Computed values

We ran PBEsol on the (100) surface of ZnY3N in Cmcm (7.0 Å thick layer) and found that its work function Φ is 2.61 eV. We ran PBEsol on Rb2TeAt6 in I4/m and found that its Hill shear modulus is 4.20 GPa, its aggregate Young's modulus Y (VRH) is 11.44 GPa, its stiffness matrix element C11 is 24.78 GPa, its stiffness matrix element C12 is 6.06 GPa and its stiffness matrix element C13 is 10.30 GPa.